| crystal | space group | system | method | remark | ΔE_sub [eV] |
|---|---|---|---|---|---|
| tetragonal In₃S₄ | I4₁/amd | point defect Pt(In) (4-fold site), on 1 of 12 sublattice sites | PET-OMat-S (machine-learned potential) | - | 0.5 |
| Cu3Al | Pm-3n | Cd substituting for Al, 1 in 8 | PBEsol | - | 1.3 |
| Hf2MnIr | Fm-3m | Co substituting for Ir, 1 in 8 | MACE-MPA-0 (machine-learned potential) | - | 1.4 |
| hexagonal VMo₃Te₈ | P6̄m2 | point defect Sb(Te) (site 3 of 4), on 1 of 24 sublattice sites | HSE06 | doubtful: it includes the strain energy of another functional's geometry | 1.3 |
| hexagonal ZnMg₂BN₃ | P6₃/mmc | point defect Al(Zn), on 1 of 6 sublattice sites | PBEsol | - | -0.7 |
| KLiCu2Br4 | I222 | Mg substituting for Li, 1 in 4 | PBEsol | - | 1.9 |
| orthorhombic Al₂InScN₄ | Pmm2 | point defect Cd(Al) (site 1 of 2), on 1 of 8 sublattice sites | r2SCAN | - | 5.3 |
| elpasolite caesium silver bismuth chloride | - | point defect Pb(Ag), on 1 of 4 sublattice sites | r2SCAN | doubtful | 0.7 |
| triclinic La₆SiGe₂Se₃ | P1̄ | point defect Sn(Ge), on 1 of 6 sublattice sites | PET-OMat-S (machine-learned potential) | - | 0.5 |
| chalcopyrite zinc silicon nitride | - | point defect Li(Zn), on 1 of 8 sublattice sites | PBEsol | - | 1.0 |
| orthorhombic Al₃Zn₄MgCa₂ | C222 | point defect Ni(Al) (5-fold site), on 1 of 9 sublattice sites | HSE06 | doubtful: it includes the strain energy of another functional's geometry | 0.5 |
| orthorhombic FeCu₂GeSe₄ | Fmm2 | point defect Ga(Ge), on 1 of 4 sublattice sites | r2SCAN | - | -0.8 |
| trigonal Al₃In₂RhY₃ | P31m | point defect Si(Al), on 1 of 9 sublattice sites | HSE06 | - | 0.2 |
| monoclinic SnIn₂GeTe₄ | P2/m | point defect Si(Ge), on 1 of 4 sublattice sites | HSE06 | - | 0.7 |
| trigonal Pd₂SbTe₃ | P3̄ | point defect Bi(Sb), on 1 of 6 sublattice sites | BLYP | doubtful: it includes the strain energy of another functional's geometry | -0.1 |
| D019 WIr3 | P63/mmc | Cu substituting for Ir, 1 in 18 | r2SCAN | - | 1.1 |
| anorpiment (diarsenic trisulfide) | - | point defect Br(S) (site 5 of 6), on 1 of 24 sublattice sites | r²SCAN+D3(BJ)-ATM | doubtful: it includes the strain energy of another functional's geometry | 0.4 |
| tetragonal zirconium(IV) silicate | I4₁/amd | point defect Ga(Si), on 1 of 6 sublattice sites | PBEsol | - | 6.0 |
| orthorhombic Ni₃La₄Sb₈ | Fmm2 | point defect Ga(Sb) (site 3 of 3), on 1 of 16 sublattice sites | PBEsol | - | 0.7 |
| tetragonal ZnPd₂Pt₅ | I4/mmm | point defect Al(Pt) (next to 8 Pt and 4 Zn), on 1 of 25 sublattice sites | r2SCAN | - | -2.3 |
| monoclinic Hf₄S₇Te | Pm | point defect Bi(Te), on 1 of 4 sublattice sites | mBEEF | doubtful: it includes the strain energy of another functional's geometry | 1.7 |
| Heusler FeCo₂Si | - | point defect Li(Si), on 1 of 8 sublattice sites | PBEsol | - | 1.1 |
| β-Y2Si2O7 | C2/m | Rh substituting for Si, 1 in 6 | OFR2 | doubtful: it includes the strain energy of another functional's geometry | 8.6 |
| Sr2IrPt3Al4 | C222 | Zn substituting for Pt (4-fold site), 1 in 9 | r2SCAN | - | 2.2 |
| Ge3Si5C6 | P1 | S substituting for C (site 6 of 6), 1 in 12 | mBEEF | doubtful: it includes the strain energy of another functional's geometry | 2.5 |
| monoclinic Sc₈P₃S₄ | C2/m | point defect Se(P) (site 2 of 2), on 1 of 6 sublattice sites | PBEsol | - | -0.1 |
| hexagonal β-CuCNS | - | point defect Zn(Cu), on 1 of 8 sublattice sites | LDA | doubtful: it includes the strain energy of another functional's geometry | 1.4 |
| In7Sn3 | P63mc | Ga substituting for In (6-fold site), 1 in 28 | PET-OMat-S (machine-learned potential) | - | 0.0 |
| cubic InPt₄Eu | F4̄3m | point defect K(Eu), on 1 of 4 sublattice sites | r²SCAN-L | doubtful: it includes the strain energy of another functional's geometry | 2.6 |
| triclinic MoNb₂O₈ | P1 | point defect Zr(Nb) (site 2 of 2), on 1 of 6 sublattice sites | optPBE-vdW | doubtful: it includes the strain energy of another functional's geometry | 0.3 |
| hexagonal PtY₂Si₃ | P6/mmm | point defect Zn(Si), on 1 of 12 sublattice sites | r2SCAN | - | 0.7 |
| hexagonal Zr₅Si₃N | P6₃/mcm | point defect Ge(Si), on 1 of 12 sublattice sites | r²SCAN+SOC | doubtful: it includes the strain energy of another functional's geometry | 0.0 |